Calculated properties

compound, space group, case, experiment, theory, remark, result
K3ScSi2O7, P63/mmc, -, -, r2SCAN+rVV10, -, formation energy from the elements -2.96 eV per atom
monoclinic Cu15AgBa16O24, "Cm, no. 8", -, -, r2SCANh, -, formation energy from the elements -1.84 eV per atom
trigonal Rh3ZrMg2, "P-3m1, no. 164", -, -, DFT (r2SCAN), -, atomic volume 15.7 A^3/atom
monoclinic Ga3Cu2Sr3, "C2/m, no. 12", (20-1) slab, -, DFT (r2SCAN), -, surface energy γ 0.71 J m⁻²
hexagonal VNb3Se6, "P6322, no. 182", -, -, DFT (r2SCAN), -, formation energy from the elements -1.10 eV per atom
rhombohedral InYTe3, "R3m, no. 160", -, -, r2SCAN+rVV10, -, modulus of rigidity 16 GPa; elastic modulus (E) 40 GPa
ZnGaON, Pmc21, -, -, DFT (r2SCAN), -, modulus of rigidity 72 GPa; elastic modulus (E) 189 GPa
rhombohedral WTl6O12, "R-3, no. 148", -, -, r2SCAN+rVV10, -, ρ 10.40 g/cm^3; ΔE vs. competing phases -14 meV/atom; atomisation energy per atom 4.16 eV per atom
double perovskite calcium orthotellurate, -, -, -, hybrid DFT (HSE06), -, formation energy from the elements -2.43 eV per atom
cubic Pd3SmS4, "Pm-3n, no. 223", -, -, DFT (r2SCAN), -, formation energy from the elements -1.07 eV per atom
weberite-type NbLa3O7, "Pnma, no. 62", -, NbLa3O7 (phase not stated): band gap = 3.9 eV (powder), hybrid DFT (HSE06), -, calculated VBM–CBM gap 4.48 eV
orthorhombic ScThGe4, "Amm2, no. 38", -, -, DFT (r2SCAN), -, ρ 7.47 g/cm^3; ΔE vs. competing phases 39 meV/atom; atomisation energy per atom 4.84 eV per atom; total density of states (TDOS) at EF 0.32 per eV per atom
tetragonal ZnCd2Mg28GeO32, "I4/mmm, no. 139", -, -, r2SCANh, -, net spin moment 0.00 μB per atom
triclinic MoBa12Na15As16, "P1, no. 1", -, -, r2SCANh, the magnetic order is undecided, net spin moment 0.02 μB per atom
rhombohedral La(HCO2)3 (lanthanum formate), "R3m, no. 160", -, -, DD-r2SCANH with spin-orbit coupling, -, energy by which the lowest direct gap exceeds the band gap with the DD-r2SCANH functional 0.07 eV
monoclinic LaSbS3, "P21/c, no. 14", -, -, DFT (r2SCAN), -, ρ 4.35 g/cm^3; ΔE vs. competing phases 28 meV/atom; atomisation energy per atom 4.45 eV per atom
tetragonal Ag3Zr2, "P4/nmm, no. 129", (110) slab, -, r2SCAN+rVV10, -, surface energy γ 1.69 J m⁻²
rhombohedral Hg3(BO3)2 (mercury(II) orthoborate), "R-3c, no. 167", (11-20) slab, -, band alignment in G0W0 (on r2SCAN's bands), -, G0W0 ionization potential 8.74 eV; electron affinity χ at the G_0W_0 level 4.14 eV
rhombohedral SmKO2, "R-3m, no. 166", -, -, hybrid DFT (HSE06), 4f levels left out, calculated minimum vertical gap between the valence and conduction bands 5.42 eV; calculated energy gap including spin-orbit interaction 5.23 eV
tetragonal MgLaSi, "I4/mmm, no. 139", -, -, DFT (r2SCAN), -, modulus of rigidity 42 GPa; elastic modulus (E) 102 GPa
trigonal Na3MoCl6 (sodium hexachloromolybdate(III)), "P-31c, no. 163", -, -, r2SCAN+U+rVV10, the magnetic order is undecided, net spin moment 0.30 μB per atom
orthorhombic ZnMgGe, "Pnma, no. 62", (210) slab, -, DFT (r2SCAN), "on (210), C next to Mg, H to Ge and Mg", "ΔE‡_diss from CH4(g) (r²SCAN) 1.57 eV; Ea(CH4* dissociation, r2SCAN) 1.64 eV; DFT-r2SCAN transition-state energy for bond cleavage in CH4 1.57 eV"
orthorhombic V6Si5, "Ibam, no. 72", -, -, DFT (r2SCAN), -, bulk elastic modulus 178 GPa
Sr2CaP2, Cmc21, -, -, DD-RSH-CAM with spin-orbit coupling, -, calculated Eg^dir − Eg (DD-RSH-CAM) 0.00 eV